When an interstitial molybdenum atom (Mo_i) in GaAlSb2 (No. 115) (an ordered alloy) is calculated with DD-RSH-CAM (remark: a lower state may be missing; spin-orbit coupling matters here, and is left out; less sure for a partly filled d or f shell; this method missed its lab check), the ε(1+/0) − Ev is 0.54 eV and the Ec − ε(1+/0) is 0.62 eV. When the band of the C-C stretch of CH3 bonded to C (mixed with the N-C stretch of CH2 bonded to C and N; 3 modes per cell) at the reacting site after the step Hf(NEtMe)4 → Hf(NEtMe)3* + NEtMe* on fully dehydroxylated α-quartz SiO2(0001) (siloxane-terminated) (1.4 nm² cell) is calculated with r²SCAN+rVV10 (remark: such values missed their lab check in r2SCAN+rVV10; the product may have lower forms), the intensity-weighted harmonic frequency ΣI_iω_i/ΣI_i is 885 cm-1 and the harmonic frequency with H replaced by D is 737 cm-1. We ran r²SCAN on HSE06 geometries on the gallium-aluminum pair (GaIn–AlIn) in cubic indium oxide (charge +1, spin 1/2, on the In site with 6 O at a mean 2.18 Å and the In site with 6 O at a mean 2.19 Å, about C1 symmetry, nucleus: O with 1 Al at 1.96 Å and 2 In at 2.22 to 2.35 Å, with the most spin) (remark: in a test radical the isotropic part was over 25% off the all-electron value) and found that its ¹⁷O isotropic hyperfine coupling constant is -89.8 MHz and its anisotropic ¹⁷O hyperfine coupling constant b (A∥ = a + 2b) is -109 MHz. We ran HSE06 ΔSCF on r²SCAN+rVV10 geometries on an N atom (in a molecule with no bond to the surface; bonded to 2 C; accepting an H bond from O) of intact adsorbed imidazole on Si(100)-(2×1) with one OH and one H coadsorbed on each dimer in a non-alternating arrangement along the row (coverage 0.85 per nm²) (remark: not checked against measurements; the surface is metastable, as it has a lower form) and found that its core-level N 1s binding-energy shift (relative to N bonded to 2 C in gaseous imidazole) is -0.14 eV. We ran ωB97M-V/SMD//B3LYP-D4 on Si-O bond breaking by acid hydrolysis (H3O⁺, aqueous) in the Si(OH)F2-OSiH3 cluster model of SiO2 (6 further explicit waters, etchant at 1 mol/L, associative path) (remark: this method missed its lab check; in ωB97M-V/SMD it lies below a neighboring minimum, so is no barrier from that side; probably too high, as the hydronium must stay beside the bond) and found that its G_rel of the 4th TS (Si–O bond-breaking step, 25 °C, separated reactants as reference) is 54.8 kJ/mol. When a C atom (bonded to 2 H, C and S) of intact adsorbed BuSH on bare (101) surface of anatase TiO2 (coverage 0.86 per nm²) is calculated with r²SCAN+rVV10, the bonded C–H distance is 1.09 angstrom, the internuclear distance of the carbon-carbon bond is 1.52 angstrom, the bonded C–S distance is 1.83 angstrom and the height above the topmost non-hydrogen atom of the adsorbate-free surface is 2.5 angstrom. We ran DFT-HSE06 on the magnesium-magnesium pair (MgSi–MgSi) in 4H-silicon carbide (4H polytype, charge +1, spin 5/2, on the hexagonal site of Si and the quasi-cubic site of Si, about Cs symmetry, nucleus: Si with 4 C at 1.84 to 1.88 Å, 3.89 Å from the atom with the most spin, mean of 2 alike) (remark: the isotropic part lacks core polarization) and found that its weakest principal silicon-29 hyperfine coupling is 10.4 MHz, its ²⁹Si hyperfine parameter A2 (principal values ordered by magnitude) is 10.7 MHz and its largest-magnitude principal value of the ²⁹Si hyperfine tensor is 11.1 MHz. We ran r²SCAN+rVV10 on a surface Hf atom (bonded to 6 O, and to O of the adsorbate; 1.7 Å below the adsorbate-free surface's top heavy atom; one of 3 alike) beside intact adsorbed dicobalt hexacarbonyl tert-butylacetylene on surface-hydroxylated m-HfO2(-111) (2.3 OH_t and 2.3 OH_br per nm²) (coverage 0.76 per nm²) and found that its length of the shortest hafnium–oxygen bond is 2.01 angstrom, its longest Hf–O bond is 2.23 angstrom and its hafnium–oxygen bond distance to the adsorbate is 2.62 angstrom.